First-principles data

Rb2Sn2O3 (R-3m, No. 166) by r2SCAN+rVV10 => formation energy per atom -1.62 eV/atom
LiZrPtIn (F-43m, No. 216) by r2SCAN+rVV10 => formation energy per atom -0.86 eV/atom
Mg3Al13O2 (P-3m1) by DFT-r2SCAN => formation energy per atom -0.62 eV/atom
Zn4SeS3 (P-43m) by DFT-HSE06 => formation energy per atom -0.94 eV/atom
AgCuAl2Te4 (I-4, No. 82) by r2SCAN+rVV10 => formation energy per atom -0.39 eV/atom
NaDy2NbO6 (P21/c, No. 14) by r2SCAN+rVV10 => formation energy per atom -3.36 eV/atom
LiSr6Ga6TaO18 (R-3) by DFT-r2SCAN => formation energy per atom -2.63 eV/atom
KTl3Te2SeS (P21, No. 4) by optB86b-vdW => formation energy per atom -0.41 eV/atom
Ti7Pd9Sb9 (C2) by DFT-PBEsol => formation energy per atom -0.60 eV/atom
ScCdBi (P4/nmm, No. 129) by rev-vdW-DF2 => formation energy per atom -0.38 eV/atom
alpha-zinc phosphide by DFT-r2SCAN => formation energy per atom -0.28 eV/atom; vs expt.: formation enthalpy = -165.3 kJ/mol (298 K)
Hf6WO6N6 (R-3, No. 148) by DFT-r2SCAN => formation energy per atom -2.55 eV/atom
Ga5Se8 (F-43m, No. 216) by r2SCAN+rVV10 => formation energy per atom -0.49 eV/atom
CaMg3Co2H12 (P-4m2, No. 115) by DFT-r2SCAN => formation energy per atom -0.31 eV/atom
MgCd2ZnAs4 (P21) by DFT-r2SCAN => formation energy per atom -0.26 eV/atom
ε-titanium monoxide by r2SCAN+U => formation energy per atom -2.61 eV/atom; vs expt.: TiO (phase not stated): formation enthalpy = -519.7 kJ/mol (298 K)